DFT results

When CaCuBO3 [P21/m] is calculated with r2SCAN+rVV10 with independent particles and HSE06's gap, at 589 nm, the birefringence at 589 nm, if that lies below the direct gap is 0.328 and the refractive index at 589 nm, if that lies below the direct gap is 2.03.

When Ge$_{2}$Cl$_{3}$F [Cm] is calculated with r2SCAN+rVV10 with independent particles and HSE06's gap, at 589 nm, the birefringence at 589 nm, if that lies below the direct gap is 2.150 and the refractive index at 589 nm, if that lies below the direct gap is 2.76.

We ran r2SCAN with independent particles and HSE06's gap, at 589 nm on Zn$_{3}$HgGe$_{2}$S$_{8}$ [C2] and found that its birefringence at 589 nm, if that lies below the direct gap is 0.030 and its refractive index at 589 nm, if that lies below the direct gap is 2.50.

We ran r2SCAN+rVV10 with independent particles and HSE06's gap, at 589 nm on Sn$_{3}$Hg$_{3}$Rb$_{4}$F$_{18}$ [C2/m] and found that its birefringence at 589 nm, if that lies below the direct gap is 0.435 and its refractive index at 589 nm, if that lies below the direct gap is 1.78.

When MoMgRb$_{4}$N$_{4}$ [I222] is calculated with r2SCAN with independent particles and HSE06's gap, at 589 nm, the birefringence at 589 nm, if that lies below the direct gap is 0.229 and the refractive index at 589 nm, if that lies below the direct gap is 2.18.

We ran r2SCAN+rVV10 with independent particles and HSE06's gap, at 589 nm on hexagonal GaInO$_{3}$ and found that its birefringence at 589 nm, if that lies below the direct gap is 0.016 and its refractive index at 589 nm, if that lies below the direct gap is 1.98.

When cubic spinel Ge$_{3}$N$_{4}$ is calculated with r2SCAN with independent particles and HSE06's gap, at 589 nm, the birefringence at 589 nm, if that lies below the direct gap is 0.000 and the refractive index at 589 nm, if that lies below the direct gap is 2.47.

When ZrHfO$_{4}$ [P2$_{1}$/c] is calculated with r2SCAN with independent particles and HSE06's gap, at 589 nm, the birefringence at 589 nm, if that lies below the direct gap is 0.116 and the refractive index at 589 nm, if that lies below the direct gap is 2.08.

We ran r2SCAN+rVV10 with independent particles and HSE06's gap, at 589 nm on K₄TiSe₄ [#62] and found that its birefringence at 589 nm, if that lies below the direct gap is 0.024 and its refractive index at 589 nm, if that lies below the direct gap is 2.18.

We ran r2SCAN with independent particles and HSE06's gap, at 589 nm on WSnO$_{3}$F$_{2}$ [P1] and found that its birefringence at 589 nm, if that lies below the direct gap is 0.111 and its refractive index at 589 nm, if that lies below the direct gap is 2.12.

When InNaSe$_{2}$ [R-3m] is calculated with r2SCAN+rVV10 with independent particles and HSE06's gap, at 589 nm, the birefringence at 589 nm, if that lies below the direct gap is 0.194 and the refractive index at 589 nm, if that lies below the direct gap is 2.81.

We ran r2SCAN with independent particles and HSE06's gap, at 589 nm on AgTi2(AsO4)3 [R-3c] and found that its birefringence at 589 nm, if that lies below the direct gap is 0.047 and its refractive index at 589 nm, if that lies below the direct gap is 1.94.